- hexagonal Pd2Si, silicon-site manganese (site 1 of 2), 16.7% Mn doping: DFT (PBEsol) electronic DOS in a window of about ±0.4 eV centered on the Fermi energy 0.347 states/eV per atom, spin polarisation near the Fermi level 10.83 %, net spin magnetisation per cell 4.584 Bohr magnetons, maximum local spin moment 3.925 Bohr magnetons